DFT results

Mo4S2Se5Te (No. 156), Cl_{S} center (site 1 of 2), 1-in-6 replacement by PBE+D3(BJ) → substitution energy 1.06 eV
Ge6SiC (No. 156) by DFT-PBE → density of states within about 0.4 eV of the Fermi energy 0.106 states/eV per atom
wurtzite silicon carbide, (10-10) face, H-passivated thin film, t = 8.0 Å by DFT-r2SCAN → calculated minimum direct energy gap 3.657 eV; vs lab value: bulk SiC (3C, F-43m): smallest direct gap 6.0 eV (298 K)
FeNiB2 (No. 26), (0 1 0) face, 7.8 Å thick film by DFT-PBEsol → work function Φ 5.18 eV
Cd2Zn8Te3S3Se4 (Pm) by DFT-PBEsol (remark: doubtful: it includes the strain energy of another functional's geometry) → formation energy from the elements -0.53 eV per atom
GeBiSbTe4, two-dimensional structure by DFT (LDA) (remark: doubtful) → ionisation energy 5.26 eV
BiSbTe3, Mn_{Bi} center in a sheet, 1-in-4 replacement by DFT-r2SCAN → total spin magnetic moment of the cell 4 μB, maximum site-projected spin moment 3.926 μB
Ba2TiNbO6 (No. 123), neutral H_{i} center, 30-atom cell, μi = μi(pure element) by r2SCAN+SOC (remark: doubtful: it includes the strain energy of another functional's geometry) → formation energy 1.50 eV
PdAuSn8 (No. 21), (1 0 0) face, 6.6 Å thick film by DFT-PBE → work function Φ 3.92 eV
In4SeS3 (No. 6), N_{S} center (site 1 of 3), 1-in-12 replacement by DFT-PBEsol → lattice parameter along the a axis 4.319 angstrom, cell length b 3.940 angstrom, lattice parameter c 10.79 angstrom, average distance from the dopant site to its 3 nearest neighbors 2.127 angstrom, change in cell volume per atom -3.531 %
HgZn2SeTe2 (No. 44) by DFT-PBEsol → lattice parameter along the a axis 4.286 angstrom, cell length b 4.314 angstrom, lattice parameter c 18.27 angstrom, ρ 6.542 g/cm³, average nearest-neighbour interatomic distance 2.588 angstrom, minimum atomic pair distance r_min 2.494 angstrom
In2GaP2As (No. 44), (0 1 0) face, 6.1 Å thick film by DFT-r2SCAN → calculated electronic band gap 0.64 eV